Within r2SCAN, ScCo3Si2 in No. 191 is found to have a mean atomic volume of 13 A^3/atom.
Ag5Au6Ge in No. 71 was studied in r2SCAN, where its mean atomic volume equals 17 A^3/atom.
tetragonal perovskite TiSnO3 in No. 99 was studied in r2SCAN, where its mean atomic volume equals 13 A^3/atom.
LaCu2CmO4 in No. 164 was studied in r2SCAN, where its mean atomic volume equals 17 A^3/atom.